{"compound": "ordered Al0.6In0.4P0.6Sb0.4", "space_group": "Imm2", "method": "PBEsol+D3(BJ)", "remark": "doubtful: it includes the strain energy of another functional's geometry", "alloy formation enthalpy from the Imm2 parent compounds In5P3Sb2 and Al5P3Sb2 [meV atom⁻¹]": 4.855}
{"compound": "Ti2HgCl4", "space_group": "P-1", "system": "Br substituting for Cl (site 2 of 2), 1 in 16", "method": "N12", "remark": "doubtful: it includes the strain energy of another functional's geometry", "substitution energy [eV]": 0.53}